DFT results

Within r2SCAN meta-GGA, BaMgPdSn2 (P4/nmm, #129) is found to have an interband ε2 (0.5 eV) of 54, an interband ε2 (0.75 eV) of 36, an interband ε2 (1 eV) of 22, an interband ε2 (1.25 eV) of 19, an interband ε2 (1.5 eV) of 13 and an interband ε2 (2 eV) of 11. Mg2Pt9Sb (P4/mmm, #123) was studied in r2SCAN meta-GGA, where its interband ε2 (3 eV) equals 17 and its interband ε2 (5 eV) equals 6.6. CaYCu10 (Pmmm) was studied in r2SCAN meta-GGA, where its interband ε2 (3 eV) equals 8.0 and its interband ε2 (5 eV) equals 5.5. Sc4AsTe2Se (P2/m) was studied in r2SCAN meta-GGA, where its interband ε2 (0.5 eV) equals 36, its interband ε2 (0.75 eV) equals 8.8, its interband ε2 (1 eV) equals 5.6, its interband ε2 (1.25 eV) equals 11, its interband ε2 (1.5 eV) equals 13 and its interband ε2 (2 eV) equals 6.5.